At the PET-MAD-S 1.6 (machine-learned potential) level, CdInAlO4 in R3m (at 10 GPa) shows a volume of 12 Å³/atom.